Computed values

Crystal  Symmetry  Functional  Remark  Calculated band gap Eg [eV]
monoclinic Ge2As2S  Cc  HSE06 hybrid DFT  -  1.5
double perovskite Ba2ZnWO6  -  HSE06 hybrid DFT  -  4.5
BaOsO5  P4  HSE06 hybrid DFT  -  2.3
CaTmBC2  I4mm  r2SCAN meta-GGA  4f levels left out  0.1